Task: estimate the DFT (r2SCAN) result for C on O's site next to Hf on Al's site in alpha-Al2O3 (R-3c) (in its lowest form at each charge) (remark: not checked against measurements).
Answer: minimum eigenvalue of the elastic dipole tensor P(q = +1), electron chemical potential at the VBM (positive for a defect that expands the host) 16.8 eV, elastic dipole tensor, middle principal component, q = +1, EF at VBM, positive if the defect expands the lattice 23.0 eV and largest principal elastic dipole component, q = +1, Fermi level referenced to and set at the VBM (positive sign for lattice dilation) 32.3 eV

Q: What does r2SCAN with a full core hole give for an O atom (neighbours Ga at 2.00 Å (which has 6 O), Zn at 2.02 Å (4 O), In at 2.19 Å (5 O), In at 2.35 Å (5 O)) in amorphous mixed oxide of indium, gallium and zinc in the atomic proportions 3:2:1 (sample 2, generated by quenching, no defect introduced, smeared by 1 eV, energy axis anchored to the peak position measured for ZnO) (remark: not checked against measurements; a learned potential made the glass)?
A: The σ_peak (O K-edge absorption, 1st of 3 peaks) is 0.59 Mb, the absolute height of the 2nd of 3 peaks in the oxygen K-edge absorption spectrum is 0.79 Mb and the oxygen K-edge X-ray absorption cross section at peak 3 of 3 is 1.00 Mb.

Q: What does binary-encounter-Bethe (BEB) theory on G0W0 levels//ωB97X-D3(BJ) give for gaseous SiMe3(NMe2) (name: (dimethylamino)trimethylsilane (DMATMS)) (remark: this method missed its lab check)?
A: The σ_max (total electron-impact ionization) is 21.8 Å².

Q: What does hybrid DFT (HSE06) give for a Mo(Ti) center in tetragonal SrTiO3 (charge 0, spin 1, about C4h symmetry, nucleus: Mo with 6 O at 1.96 to 2.02 Å, part of the defect and with the most spin) (remark: not checked against measurements; some of the distortion may be the host's own)?
A: The eQV_zz/h for ⁹⁵Mo is 3.45 MHz and the asymmetry of the EFG tensor is 0.00.

Q: What does RPBE//r2SCAN+rVV10 give for the etch step (*O)SiCl3 + HCl(g) → *OH + SiCl4(g) (HCl breaking the last Si-O back bond; once the site has reacted with 2 HCl) on α-cristobalite SiO2(101) with 4.9 single silanols per nm² (1.63 nm² cell) (remark: r2SCAN+rVV10 missed its lab check on barriers)?
A: The E_act (adsorbed reactants → TS) is 2.05 eV, the saddle-point energy relative to the separated-reactant asymptote is 1.91 eV and the reverse barrier from the adsorbed products is 1.88 eV.

Q: What does PBEsol on HSE06 geometries give for C on O's site next to Ti on Hf's site in monoclinic HfO2 (P21/c) (charge -1, spin 1/2, on the O site with 4 Hf at a mean 2.20 Å, about C1 symmetry, nucleus: Ti with 6 O at 1.93 to 2.36 Å and 1 C at 1.98 Å, part of the defect, 1.98 Å from the atom with the most spin) (remark: this charge is never the stable one)?
A: The Voronoi spin population of the atom is -0.011 electrons.

Q: What does r2SCAN on r2SCAN+rVV10 geometries give for an S atom (in C2H5S; bonded to C, and to 4 Ti of the surface) of reacted EtSH (split into C2H5S (on Ti) and H (on Ti)) on bare Ti(0001) surface (adsorbed at a surface density of 0.84 × 10¹⁴ per cm²) (remark: other products may be lower)?
A: The ground-state q_Bader(S) is -0.97 e, the S Bader charge (core-hole state, incl. hole charge) is -0.76 e and the number of electrons gained by the adsorbate on core-hole formation from Bader analysis, which overestimates the charge transfer is 0.65.

Q: What does rev-vdW-DF2 give for the band of the symmetric N-H stretch of weakly hydrogen-bonded NH2 bonded to Si (6 modes per cell) at the reacting site before the step N-H* + HfBr4 → N-HfBr3* + HBr on β-Si3N4(0001) with 6.0 NH2/nm² and 6.0 NH/nm² (cell area 1.5 nm²) (remark: such values missed their lab check in r2SCAN+rVV10)?
A: The intensity-weighted ⟨ν̃_harm⟩ is 3392 cm⁻¹.

Q: What does PBEsol on r2SCAN geometries give for vacancy-assisted bismuth migration in cubic titanium nitride (TiN) (Fm-3m, #225) (substitutional on the Ti site, paired with V_Ti) (remark: not checked against measurements)?
A: The solute–vacancy binding energy (positive = attractive) is 0.50 eV.

Task: estimate the HSE06 on r2SCAN geometries result for an O atom (bonded to 3 Ga; 3.99 Å from the defect) at an O vacancy (charge +2; the missing O was bonded to 1 In, 1 Ga and 1 Zn; nearest metals Zn at 2.2 Å, In at 2.4 Å, Ga at 2.7 Å, Ga at 3.2 Å and Ga at 3.8 Å) in amorphous In-Ga-Zn oxide (In:Ga:Zn = 1:4:1) (remark: such values missed their lab check; a learned potential made the glass).
Answer: electric quadrupole coupling constant C_Q of the O-17 nucleus 4.96 MHz

Task: estimate the DFT (r2SCAN) result for wurtzite AlN co-doped with Mg (16.7% of cation sites) and Si (16.7% of cation sites) ((0001) film, -3% biaxial strain, one Al32Mg8Si8N48 SQS, lowest-barrier unconstrained switching path found, 48 f.u.) (remark: not checked against measurements).
Answer: energy barrier to polarisation reversal, ΔEb 85.5 meV per formula unit

Q: What does a mean-field microkinetic model on r2SCAN+rVV10//rev-vdW-DF2 (worse than guessing on published processes) give for thermal ALD of ZrSi2 on Si-terminated ZrSi2(021) (axes c < a < b) from ZrCpCl3, then Si3H8 (doses: 10 Pa for 2 s then 100 Pa for 10 s, with 5 s purges) (remark: this model missed its lab check; the model has no sink for the precursor's carbon, so any that stays limits growth; no growth of ZrSi2, with solid SiC favoured; that may be false, as this functional puts deposition too far uphill)?
A: The net growth per cycle (GPC) of Si at 400 °C is 0.00 atoms/nm² and the net growth per cycle (GPC) of Zr at 400 °C is 0.00 atoms/nm².

Task: estimate the PBE0-D3(BJ)//ωB97X-D3(BJ) result for the reactant complex of the gas-phase abstraction Co(acac)2 + O → Co(CH3C(O)CHC(CH2)O)(acac) + OH (sextet; acac: acetylacetonate) (remark: not checked against measurements).
Answer: enthalpy relative to the separated reactants at 298 K -109.0 kJ mol⁻¹

Q: What does LAK on r2SCAN geometries give for substitutionally Ga-doped MgZnO2 (Pmc21, 6.25% of Zn sites, 1.3×10²¹ cm⁻³) (ordered alloy phase, periodic dopants in the neutral charge state, undoped r2SCAN lattice vectors, spin-orbit effects omitted) (remark: the same calculation in HSE06 missed its lab check)?
A: The theoretical Δ(EC − EV) on doping for the host-like band edges is -0.070 eV.

Q: What does optB88-vdW//rev-vdW-DF2 give for Al(N(CH3)2)3Cl on Al-terminated Ni2Al3(10-11) (remark: the same calculation in rev-vdW-DF2 missed its lab check)?
A: The ΔEf (vs. Al(s), CH4(g), NH3(g), HCl(g), H2(g)) is -0.41 eV.

Task: estimate the HSE06 on r2SCAN geometries result for cubic BN (F-43m) doped with Ge on 3.12% of the N sites (2.7×10²¹ cm⁻³) (periodic impurity array (q = 0), undoped r2SCAN latt. params., site sym. 3m, w/o SOC) (remark: not checked against measurements; another form is close in energy, and other methods may prefer it).
Answer: relative valence-band velocity after folding correction, at a hole filling of one per dopant 0.84, spectral weight remaining in the unfolded VB where the Fermi level would lie for one hole per dopant 69 %, fraction of valence-band states on Ge at the Fermi energy set by one hole per dopant 1.6 % and original-atom share of the valence band before doping at the one-hole-per-dopant level 2.6 %

Task: estimate the HISS result for a Si vacancy near the interface of SiO2 on 4H-SiC(1-100) (3.7 Å into the 4H-SiC from interface 1, at a site bonded to 4 C) (remark: one site in one model; one charge is only metastable; the same calculation in HSE06 missed its lab check).
Answer: E(-3/-4) − EV in terms of the 4H-SiC valence band edge 3.79 eV

Task: estimate the DFT (r2SCAN) result for a Zn atom (bonded to 4 O; 3.94 Å from the defect) at interstitial H (charge -1; as H on metal; nearest metals Zn at 1.7 Å, Zn at 1.8 Å, Zn at 1.9 Å, Zn at 2.6 Å and Zn at 3.3 Å) in amorphous oxide of Ga and Zn in the atomic ratio 1:2 (remark: not checked against measurements; a learned potential made the glass; usually not the lowest form at this charge; without the cell's charged background, about 0.2 eV higher per unit of positive charge; with the core hole its sign may differ).
Answer: initial-state Zn 1s core-level binding energy shift relative to the Zn average in the defect-free film -0.09 eV and defect-induced initial-state shift in the Zn 1s binding energy of the same atom 0.02 eV

Task: estimate the DFT (PBEsol) result for the Σ13 (431)[-111] symmetric tilt grain boundary in bcc Mo (pulled along its normal at 0 K with the lateral lattice held, 40-site bicrystal 2.7 Å across at its narrowest with boundaries 13 Å apart, 450 eV cutoff, strain counted from the clean bicrystal's length, tension positive).
Answer: normal traction at 14.25% strain 31.1 GPa

Q: What does DFT (r2SCAN) give for Hf on Si's site near the interface of monoclinic HfO2(001) on amorphous SiO2 (1.6 Å into the amorphous SiO2 from interface 2, at a site bonded to 4 O) (remark: one site in one model; one charge is only metastable; includes a wider rearrangement of the stack; the same calculation in HSE06 missed its lab check)?
A: The Fermi level above the monoclinic HfO2 VBM at which charge states 0 and -1 have equal formation energy is 4.79 eV.

Task: estimate the DFT (r2SCAN) result for the fcc Ir Σ3(112)[1-10] symmetric tilt GB with Ag solute (replacing Ir, 2.76 solute atoms per nm²).
Answer: shortest Ag-Ir contact 2.70 angstrom, net atomic charge of the Ag solute from Bader analysis 0.23 e and normal expansion relative to the clean grain boundary 0.05 angstrom

Q: What does DD-PBE0 on HSE06 geometries give for the (As(N)–As(N)) defect complex in gallium nitride (GaN) (charge +1, spin 1/2, about Cs symmetry, nucleus: As with 4 Ga at 2.28 to 2.34 Å, part of the defect and with the most spin, mean of 2 alike)?
A: The CQ(⁷⁵As) is 141 MHz and the Voronoi spin population of the atom is 0.264 electrons.

Q: What does HISS give for Ge dangling-bond defect of the Ge_2O≡Ge type near the interface of HfO2 on Ge(001) (0.4 Å into the Ge from interface 2, the lower (001) face of Ge against HfO2, total charge 0, reaction: among the atoms of Ge-H + HF, a step that breaks Ge-H, O-Hf, Hf-O, O-H and Hf-F and forms Ge-F, Hf-O and H-H) (remark: one path at one site in one model; a more direct path may be much lower; an end point may not be fully relaxed; may include a change elsewhere in the stack; more than one step, with one saddle converged; the path dips below its start; not checked against measurements)?
A: The forward activation energy is 1.58 eV.

Task: estimate the ωB97M-V/SMD//B3LYP-D4 with no outer waters result for aqueous [Mn(C4H5O6)(H2O)4]⁺ (octahedral, sextet, ligand bound by 1 alcohol OH and 1 carboxyl O, protonated at alcohol O, carboxyl O and coordinated alcohol O; ligand, in any protonation state: L-tartrate).
Answer: HOMO level -9.396 eV, lowest virtual orbital energy εL (possibly a diffuse state) 0.414 eV, solvation energy ΔE_solv in implicit solvent -436.0 kJ mol⁻¹ and μ about the COM 19.41 D

Q: What does DFT (r2SCAN) give for an O atom (bonded to 2 In and 1 Ga; 1.76 Å from the defect) at interstitial H (charge -1; as a hydroxyl; nearest metals Zn at 2.6 Å, In at 2.9 Å, In at 2.9 Å, Ga at 3.0 Å and In at 3.1 Å) in amorphous In-Ga-Zn oxide (In:Ga:Zn = 3:1:1) (remark: such values missed their lab check; a learned potential made the glass; it may ionize in a larger cell; metals trap two of the electrons, and in HSE06 such forms are almost never as stable as charge +1)?
A: The electric quadrupole coupling constant C_Q of the O-17 nucleus is 3.32 MHz and the asymmetry ηQ of the quadrupole coupling tensor is 0.56.

Task: estimate the optB86b-vdW on r2SCAN geometries result for Fe on Zr's site in ZrC (Fm-3m) (rich limits set by the pure elements or spontaneous vacancies, ignoring other compounds) (remark: not checked against measurements).
Answer: solution energy of Fe under Zr-rich conditions, relative to bulk Fe 4.17 eV and solution energy of Fe under C-rich conditions, relative to bulk Fe 2.98 eV

Q: What does DD-PBE0 on HSE06 geometries give for a Hg(Si) center in 4H-SiC (P63mc, #186) (4H polytype, charge -1, spin 1/2, on the hexagonal site of Si, about C1 symmetry, nucleus: Hg with 4 C at 2.15 to 2.22 Å, part of the defect, 2.22 Å from the atom with the most spin)?
A: The Voronoi spin population of the atom is 0.110 electrons.

Task: estimate the HISS result for a dangling bond on an N atom bonded to two Si, near the Si3N4–Si(001) interface (3.0 Å into the amorphous Si3N4 from interface 1, total charge 0, reaction: N-H + H′2 → N-H′ + HH′) (remark: one path at one site in one model; not checked against measurements).
Answer: forward activation energy 2.20 eV

Task: estimate the HISS result for a Si dangling bond (backed by two Si and one Ge, a centre of the Pb family) near the interface of SiO2 on Si0.5Ge0.5(001) coherently strained to Si (0.9 Å into the Si0.5Ge0.5 from interface 1, total charge 0, reaction: Si• + HCl → Si-Cl + H) (remark: one path at one site in one model; not checked against measurements).
Answer: E(separated products) − E(separated reactants) 0.63 eV

Task: estimate the DFT (r2SCAN) result for the recoil ejection of N from the surface of initially adsorbate-free Cu(111) slab with N added at an areal density of 4.6 nm⁻² (N atom 0.03 Å below the topmost atom, with 4 N-Cu bonds to the surface, recoil along the outward surface normal, 0.66 nm² cell, 0 K) (remark: this method missed its lab check on differences between elements' cohesive energies).
Answer: unrelaxed removal energy of neutral N (all atoms fixed) 4.82 eV

Task: estimate the hybrid DFT (HSE06) result for Zn on Al's site next to a vacancy of N in wurtzite AlN (P63mc) (charge -1, spin 1/2, about Cs symmetry, nucleus: Al with 3 N at 1.90 to 1.94 Å, 3.11 Å from the atom with the most spin, mean of 2 alike).
Answer: ²⁷Al CQ 6.42 MHz, asymmetry of the EFG tensor 0.17, Voronoi spin population of the atom 0.168 electrons, Ns↑ − Ns↓ in the atom's PAW sphere 0.015 electrons, local p-channel spin population (PAW-sphere projection) 0.030 electrons and Nd↑ − Nd↓ in the atom's PAW sphere 0.013 electrons

Task: estimate the DFT (r2SCAN) result for the (S(O)–Cl(O)) defect complex in beta-Ga2O3 (C2/m, #12) (charge +1, on the O site with 3 Ga at 1.84 to 1.94 Å, atom: Ga with 4 O at 1.90 to 2.07 Å, 1 S at 2.29 Å and 1 Cl at 2.47 Å, 2.3 Å from the defect).
Answer: Ga Bader charge q (ground state) 1.86 e and change in Ga Bader charge relative to the perfect crystal -0.14 e